First-principles data

At the PBEsol on HSE06 geometries level, a C vacancy paired with substitutional Si in diamond (C) (charge state +1, total spin 1/2, point group close to C2h) shows a summed spin population Σρ(C) of 0.97 electrons and a summed spin population Σρ(Si) of 0.03 electrons.

At the DD-PBE0 on HSE06 geometries level, Tc on the Si site in 4H-SiC (4H polytype, silicon k site, 0 charge state, spin-1/2, approximate point group C1) shows a summed spin population Σρ(C) of 0.09 electrons, a summed spin population Σρ(Si) of 0.11 electrons and a summed spin population Σρ(Tc) of 0.80 electrons.